DFT results

[HSE06] Ta3Nb (Cmcm): density of states within about 0.2 eV of the Fermi level = 1.168 states/eV per atom
[r2SCAN-L] Ag3ScIn2Te6 (C2): calculated band gap = 0.74 eV
[LDA] GaAlBP3 (C2221): calculated smallest direct gap = 1.314 eV
[LDA] FrRbAg2Te2 (P-3m1), at 1.5 GPa: calculated band gap = 0.29 eV
[GW (G₀W₀@r2SCAN)] OF2 (I41/amd): calculated smallest direct gap = 9.345 eV
[PBEsol] YAgSe2 (P-3m1): elastic Debye temperature = 219.4 K
[PET-MAD-S 1.6 (machine-learned potential)] ZnIn6SiN8 (P-42m): bulk modulus = 149 GPa
[r2SCAN] CaLaIn4 (Imm2) (remark: without LO-TO splitting): highest zone-center phonon = 159 cm⁻¹
[HSE06+D3] Cu2TeBr6 (R-3), [1-100] axis strained uniaxially by -1.2%: calculated smallest direct gap = 2.580 eV, energy relative to the unstrained cell = 0.229 meV/atom
[r2SCAN] Fe2GaB2 (Cmmm): formation energy = -0.14 eV per atom
[r2SCAN] Mg2ZnHg3Se3Te3 (Cm): hole mass (harmonic mean over directions) = 0.142 m_e
[PBEsol] AlB2-type scandium diboride (P6/mmm), +1.6% biaxial strain in (0001), no Poisson relaxation: density of states within about 0.2 eV of the Fermi level = 0.307 states/eV per atom, mean Fermi velocity = 6.024 10⁵ m/s, energy relative to the unstrained cell = 8.449 meV/atom, mean in-plane stress, positive in tension = 8.484 GPa